DFT results

Calculations on a neutral vacant Y site in Al$_4$NiY in P2$_1$/m (pure-element reservoirs, 24-atom supercell) with PBEsol yield an energy of formation of 3.39 eV.
With PET-MAD-S 1.6 (machine-learned potential), we obtain for a neutral Au vacancy (site 1 of 2) in MgAu6Ag in P-6m2 (24-atom cell, from the pure elements) an energy of formation of 0.61 eV.
Calculations on a neutral vacant N site (next to 1 Cr, 3 Ti and 2 V) in CrVTi$_4$N$_6$ in C2/m (pure-element reservoirs, 24-atom supercell) with PBEsol yield an energy of formation of 1.85 eV.
Calculations on a neutral S vacancy in LiLuS2 in R-3m (28-atom cell, from the pure elements) with SOGGA11 (remark: doubtful: it includes the strain energy of another functional's geometry) yield an energy of formation of 4.11 eV.